Calculated properties

Within r2SCAN+D4, Ga4AlB3Sb8 in Pmm2 (remark: doubtful: it includes the strain energy of another functional's geometry) is found to have a heat of formation of 0.12 eV per atom. Within HSE06, orthorhombic Ti-Cu-Al compound TiCu₆Al₅ in Cmmm, no. 65 is found to have a cell volume per atom of 13.5 Å³/atom. Ag2CdGeSe3Te in Cm (-0.5% uniaxial strain along [100]) was studied in r2SCAN, where its cell volume per atom equals 27.7 Å³/atom. hexagonal As1 Lu2 Te1 in P6₃/mmc, no. 194 was studied in MACE-MPA-0 (machine-learned potential), where its cell volume per atom equals 25.3 Å³/atom. Within LAK, tetragonal Pd-Ni-In compound PdNiIn₄ in P4/mmm, no. 123 is found to have a density of electronic states g(E) within roughly 0.2 eV on either side of the Fermi level of 0.431 states/eV per atom. Within MS1, orthorhombic Al2 Bi1 O8 Sb1 in Immm, no. 71 is found to have an effective mass of electrons of 0.20 m_0. Nb4Mo8IrRh3 in Cm (+3% biaxial strain in the (001) plane) was studied in r2SCAN+SOC, where its density of electronic states g(E) within roughly 0.4 eV on either side of the Fermi level equals 1.040 states/eV per atom. rhombohedral Ag1 Sb2 Te4 in R3̄m, no. 166 was studied in r2SCAN+D3(BJ), where its unit-cell parameter a equals 4.222 Å, its c-axis length equals 40.45 Å, its density equals 6.874 g/cm^3 and its mean nearest-neighbour (NN) spacing equals 2.968 Å. tetragonal Ba2 Ge1 Pt4 Sb3 in P4̄m2, no. 115 was studied in r2SCAN (remark: doubtful), where its density of electronic states g(E) within roughly 0.2 eV on either side of the Fermi level equals 0.526 states/eV per atom. orthorhombic Sc-Ni compound Sc₂Ni₃ in Cmce, no. 64 was studied in HSE06, where its cell volume per atom equals 15.0 Å³/atom. Within optB88-vdW, tetragonal CaBaTi₂O₆ (calcium barium titanium oxide) in P4mm, no. 99 is found to have a cell volume per atom of 12.4 Å³/atom. orthorhombic Au1 Cl1 S2 in C222₁, no. 20 (ε_[100] = +0.5%, uniaxial) was studied in PBEsol+D3, where its directionally averaged hole effective mass (harmonic mean) equals 1.570 m_0. monoclinic VSnPtSe₆ (vanadium tin platinum selenide) in Cm, no. 8 (ferromagnetic (110) planes stacked antiferromagnetically) was studied in r2SCAN+D3(BJ), where its density of electronic states g(E) within roughly 0.4 eV on either side of the Fermi level equals 0.454 states/eV per atom and its highest spin moment of any atom equals 1.624 μ_B. orthorhombic Au1 Ca1 La1 S1 Se2 in Cmcm, no. 63 (at 2 GPa) was studied in PET-OMat-S (machine-learned potential), where its cell volume per atom equals 24.2 Å³/atom. Within LDA, hexagonal boron phosphide in P6₃/mmc, no. 194 (+0.75% equibiaxial strain in (0001)) is found to have an effective mass of electrons of 0.45 m_0. In the lab, unstrained BP (zincblende, F-43m) shows an electron mass of 0.67 m_e (300 K). tetragonal Co-Ni-Ga compound CoNi₂Ga₃ in P4/mmm, no. 123 was studied in SevenNet-0 (machine-learned potential) (remark: without LO-TO splitting), where its highest phonon wavenumber at q = 0 (without LO–TO splitting) equals 220 1/cm. Within r2SCAN, C4H10N2O4 in P21/c (remark: doubtful) is found to have a directionally averaged hole effective mass (harmonic mean) of 3.137 m_0. NiAs-type IrSn (-0.75% equibiaxial strain in (112̄0)) was studied in PBEsol, where its density of electronic states g(E) within roughly 0.2 eV on either side of the Fermi level equals 0.400 states/eV per atom, its mean Fermi velocity ⟨v_F⟩ equals 7.655 10⁵ m/s, its ΔE vs. the undeformed cell equals 1.903 meV per atom and its direction-averaged in-plane stress σ_ip (positive for tension) equals -1.808 GPa. hexagonal Ca-Mg-In-Ga compound Ca₃Mg₃In₂Ga in P6̄2m, no. 189 was studied in r2SCAN, where its calculated energy gap equals 0.00 eV. Within r2SCAN, orthorhombic Li2 Se3 Si1 in Cmc2₁, no. 36 is found to have a heat of formation of -1.02 eV per atom. Within r2SCAN, hexagonal Ba-Bi compound BaBi in P6̄m2, no. 187 is found to have a heat of formation of -1.08 eV per atom. rhombohedral Nb-W-Co-Ni compound Nb₄W₂CoNi in R3̄m, no. 166 (+1% equibiaxial strain in (0001)) was studied in r2SCAN, where its strain along the (0001) plane normal equals -0.787 %. Within HSE06, cubic PrAg₇O₁₂ (praseodymium silver oxide) in Im3̄, no. 204 (ε_[110] = +2.25%, uniaxial) (remark: 4f levels left out) is found to have a calculated energy gap of 0.00 eV. Within HSE06, monoclinic HfVO₄ (hafnium vanadium oxide) in C2/m, no. 12 (+2.4% biaxial strain in (001), no Poisson relaxation) is found to have a highest spin moment of any atom of 1.026 μ_B, a ΔE vs. the undeformed cell of 15.91 meV per atom and a direction-averaged in-plane stress σ_ip (positive for tension) of 8.113 GPa.